Simulation summary

[r²SCAN + SOC] PbSe2 (lead diselenide) (#205): Eg (r2SCAN+SOC) = 0.12 eV
[r²SCAN+rVV10] Ge1 La6 Se5 (#12): reflectance at 450 nm = 19 %, reflectance at 550 nm = 24 %, reflectance at 633 nm = 26 %, reflectance at 650 nm = 26 %
[r²SCAN+U] Cr1 H2 O10 P3 (#14): absolute difference between majority- and minority-spin VBM energies = 1.06 eV, spin splitting between the conduction band edges = 0.86 eV
[DFT-r2SCAN] Ga6 Ir1 Sr2 (#164): unscreened Drude plasma energy = 3.81 eV, unscreened plasma energy (minimum over polarisation directions) = 3.74 eV, ħω of the lowest plasmon = 13.44 eV, quasi-static Q_LSPR (−ε1/ε2) at 633 nm = 0.53, solar absorptance of an opaque sample = 35 %, luminous transmittance of a 10 nm thick film = 25 %
[r²SCAN+U] Sr2Mn2CmO7 (#107): mean atomic volume = 12.3 Å3/atom
[DFT-r2SCAN] DyOs2 (P63/mmc): width of the hyperbolic frequency range = 0.00 eV, average interband contribution to Im(ε) in the 800–2500 nm range = 49
[r²SCAN shifted to the HSE06 gap + SOC] Ba3Sc2Bi4 (C2/m): computed absorption threshold measured from the band-gap energy = 0.36 eV, photon energy hν at the 10 per micron onset of direct absorption = 1.13 eV, α at 589 nm (direct transitions only) = 26 per μm, ideal solar cell efficiency for a 0.5 μm thick absorber with direct absorption only = 9.5 %
[r²SCAN+rVV10] KNaIrCl6 (P-31c): electron effective mass mn* (density of states) = 6.4 m_e, effective density of states in the conduction band at 300 K = 4e+20 cm^-3, energy difference from the first conduction band to the next with the same spin = 0.01 eV, hole effective mass mp* = 11 m_e, DOS effective mass m*_DOS (holes) = 8.4 m_e, NV (300 K) = 6.1e+20 cm^-3
[DFT-r2SCAN] Ge4 La1 Pd4 Sr2 (#71): abs(CQ) for La = 20.9 MHz, position of the highest-frequency peak in the lanthanum NQR spectrum = 4.19 MHz
[DFT-r2SCAN] Au2 Ga1 In1 Sr1 (#129): reflectance at 450 nm = 66 %, reflectance at 550 nm = 71 %, reflectance at 633 nm = 72 %, reflectance at 650 nm = 73 %
[DFT-r2SCAN] Ta3VRu2 (P4/mmm): unscreened Drude plasma energy = 3.76 eV, unscreened plasma energy (minimum over polarisation directions) = 2.82 eV, ħω of the lowest plasmon = 16.12 eV, solar absorptance of an opaque sample = 40 %, luminous transmittance of a 10 nm thick film = 16 %, width of the hyperbolic frequency range = 0.00 eV
[DFT-r2SCAN] Au3 Ba2 Bi1 (#69): interband part of Im ε(ω) at a photon energy of 0.5 eV = 14, interband part of Im ε(ω) at a photon energy of 0.75 eV = 26, interband part of Im ε(ω) at a photon energy of 1 eV = 16, interband part of Im ε(ω) at a photon energy of 1.25 eV = 19, interband part of Im ε(ω) at a photon energy of 1.5 eV = 16, interband part of Im ε(ω) at a photon energy of 2 eV = 10